pristine (-111) facet of m-ZrO2, surface Zr atom (bonded to 6 O, and to Si of the adsorbate; 0.9 Å below the adsorbate-free surface's top heavy atom) beside reacted Si2H6 (split into SiH3 (on O) and SiH3 (on Zr)), θ = 0.75 nm⁻² by r2SCAN on r2SCAN+rVV10 geometries (remark: other products may be lower) => ground-state QTAIM charge of Zr 2.53 e, q_Bader(Zr) with the core hole (hole charge included) 2.44 e